DFT-HSE06 gives LaRhAl₄Si₂ (space group P4/mmm) an average DOS within approximately ±0.4 eV of the Fermi level of 0.242 states/eV per atom. HSE12 predicts that a neutral Bi vacancy defect (Vac_{Bi}) (6-fold site) in ikunolite (Bi₄S₃) (space group R3̄m) (28-atom cell) has an average DOS within approximately ±0.4 eV of the Fermi level of 0.207 states/eV per atom. DFT-r2SCAN gives IrIn2 (space group Fm-3m) an average DOS within approximately ±0.4 eV of the Fermi level of 0.433 states/eV per atom. DFT-PBEsol predicts that Pt₂B (space group Fddd) has an average DOS within approximately ±0.4 eV of the Fermi level of 0.308 states/eV per atom.